DFT results

Calculations on cubic rocksalt (B1) Al0.67Sc0.33N with calcium and silicon substituting 4.17% and 4.17% of the cations, respectively (fully relaxed, single Al28Sc16Si2Ca2N48 SQS) with r2SCAN+rVV10 (remark: not checked against measurements) yield a cell parameter a of 4.246 angstrom.